Simulation summary

Within r2SCAN+rVV10, Al0.75Sc0.25N:Ge with compensating cation vacancies, layered hexagonal with the layers fixed flat, cation-site fractions 12.5% Ge and 4.17% vacant (zero stress, one Al28Sc12Ge6N48 special quasirandom structure (SQS)) is found to have an effective coordination number of Al of 4.3, a mean bond length of Al of 1.951 Å, an effective coordination number of Ge of 4.1, a mean bond length of Ge of 1.912 Å, an effective coordination number of Sc of 4.7 and a mean bond length of Sc of 2.103 Å.
wurtzite Al0.67Sc0.33N with Zn on 2.08% of the cation sites and O on 2.08% of the anion sites (stress-free, one quasi-random Al31Sc16ZnN47O cell) was studied in r2SCAN+rVV10, where its effective coordination number of Al equals 4.0, its mean bond length of Al equals 1.905 Å, its effective coordination number of Sc equals 4.0, its mean bond length of Sc equals 2.073 Å, its effective coordination number of Zn equals 3.9 and its mean bond length of Zn equals 2.039 Å.
Within r2SCAN+rVV10, Pca2₁ ZrO2 with 6.25% Al on cation sites, compensated by vacancies on 1.56% of O sites ((001) film, equibiaxial strain -1%, one SQS realization, cell contents Zr30Al2O63) is found to have an effective coordination number of Al of 5.0, a mean bond length of Al of 1.900 Å, an effective coordination number of Zr of 6.6, a mean bond length of Zr of 2.132 Å, an effective coordination number of O of 3.3 and a mean bond length of O of 2.114 Å.
Within r2SCAN+rVV10, wurtzite AlN with Mg on 8.33% of the cation sites and Ge on 8.33% of the cation sites (stress-free, one quasi-random Al40Mg4Ge4N48 cell) is found to have an effective coordination number of Al of 3.9, a mean bond length of Al of 1.888 Å, an effective coordination number of Mg of 4.0, a mean bond length of Mg of 2.031 Å, an effective coordination number of Ge of 4.0 and a mean bond length of Ge of 1.878 Å.
Within r2SCAN+rVV10, wurtzite Al0.75Sc0.25N containing 8.33 at.% lanthanum relative to total cations ((0001) film, equibiaxial strain -3%, one SQS realization, cell contents Al32Sc12La4N48) is found to have an effective coordination number of Al of 4.0, a mean bond length of Al of 1.890 Å, an effective coordination number of La of 4.0, a mean bond length of La of 2.297 Å, an effective coordination number of Sc of 3.9 and a mean bond length of Sc of 2.067 Å.
Within r2SCAN+rVV10, Al0.67Sc0.33N:Ti with compensating cation vacancies, layered hexagonal with the layers fixed flat, cation-site fractions 12.5% Ti and 4.17% vacant (zero stress, one Al24Sc16Ti6N48 special quasirandom structure (SQS)) is found to have an effective coordination number of Al of 4.5, a mean bond length of Al of 1.975 Å, an effective coordination number of Sc of 4.8, a mean bond length of Sc of 2.112 Å, an effective coordination number of Ti of 4.5 and a mean bond length of Ti of 1.981 Å.
layered hexagonal Al0.67Sc0.33N (layers constrained to be planar) co-doped with 8.33% Ca on the cation sublattice and 8.33% O on the anion sublattice (zero stress, one Al28Sc16Ca4N44O4 special quasirandom structure (SQS)) was studied in r2SCAN+rVV10, where its effective coordination number of Al equals 4.4, its mean bond length of Al equals 1.974 Å, its effective coordination number of Sc equals 4.8, its mean bond length of Sc equals 2.112 Å, its effective coordination number of Ca equals 4.9 and its mean bond length of Ca equals 2.249 Å.
wurtzite AlN containing 8.33 at.% scandium relative to total cations ((0001) film, equibiaxial strain +2%, one SQS realization, cell contents Al44Sc4N48) was studied in r2SCAN+rVV10, where its effective coordination number of Al equals 4.0, its mean bond length of Al equals 1.912 Å, its effective coordination number of Sc equals 4.0, its mean bond length of Sc equals 2.079 Å, its effective coordination number of N equals 3.9 and its mean bond length of N equals 1.920 Å.